DFT results

A15 Mo3Ge (Pm-3n) by r²SCAN, at 300 K with vibrations → V(300 K) from r2SCAN with phonon contributions 15.12 Å^3/atom